Computed values

PBEsol gives In₄PAs₂Sb in P4̄m2 an elastic constant C44 of 32.90 GPa, a Poisson's ratio (Hill average) of 0.299, a Vickers hardness (empirical estimate) of 3.792 GPa, a longitudinal speed of sound in a polycrystal of 4.009 km/s, a transverse speed of sound in a polycrystal of 2.145 km/s and an elastic Debye temperature of 232.2 K.